Calculated properties

Formula & Case & Functional & Remark & N–C bond length [Å] & N–Sn bond length [Å] & Δz above the uppermost heavy atom of the adsorbate-free surface [Å] \\
\hline
amorphous SiO₂ bearing 4.1 OH groups per square nanometer & N atom (in a molecule with no bond to the surface; bonded to 2 C and Sn; one of 3 alike) of intact adsorbed Sn(NMe2)4, coverage 0.69 per nm² & r2SCAN+rVV10 & one small patch, and a learned potential made the glass; the surface is metastable, as it has a lower form; at best metastable, as a reacted form is lower & 1.45 & 2.01 & 3.4 \\